Computed values

At the RPBE//r²SCAN+rVV10 level, the reaction HfCp(NMe2)3 → Hf(C5H5)(NMe2)2* + NMe2* (HfCp(NMe2)3 = (cyclopentadienyl)tris(dimethylamido)hafnium) on distorted bare cubic TaN(100) surface (1.54 nm² cell) (remark: not checked against measurements; a structure isn't fully relaxed; its electronic state is in doubt; the ideal slab's distortion is peculiar to this cell) shows a ΔEr for forming the adsorbed products from the non-interacting reactants of -0.37 eV. According to HSE06-D3(BJ)//r²SCAN+rVV10, the reaction O-H* + Si(nPr)(OMe)3 → O-Si(nPr)(OMe)2* + MeOH (Si(nPr)(OMe)3 = trimethoxy(propyl)silane) on β-Si3N4(0001) surface with OH and NH densities of 6.0 and 6.0 nm⁻², respectively (1.50 nm² cell) (remark: not checked against measurements; the slab has a lower form) has a ΔEr for forming the adsorbed products from the non-interacting reactants of -0.90 eV, a reaction energy including product desorption, relative to the separated reactants of -0.83 eV and an energy of desorption of the volatile product of 0.06 eV. According to r²SCAN+rVV10, the reaction [C6H4N3]* + Hf(NMe2)4 → NMe2* + [C6H4N3]Hf(NMe2)3* (Hf(NMe2)4 = tetrakis(dimethylamido)hafnium) at a full inhibitor layer of benzotriazole (bound by benzotriazole + OH* → C6H4N3* + H2O; 4.2 per nm²), less one molecule per cell, on amorphous HfO2 with 6.7 OH per nm² (1.19 nm² cell) (remark: not checked against measurements; in the adsorbed product the ligand only bridges to the surface; one patch of a glass that a learned potential made) has a ΔEr for forming the adsorbed products from the non-interacting reactants of -1.12 eV. At the rev-vdW-DF2//r²SCAN+rVV10 level, the reaction Si2Cl6 → Si(SiCl3)Cl2* + Cl* at a full inhibitor layer of aniline (bound by aniline → C6H6N* + ½ H2; 4.5 per nm²) on TiN (100), bare (1.78 nm² cell) (remark: not checked against measurements) shows a ΔEr for forming the adsorbed products from the non-interacting reactants of 1.10 eV.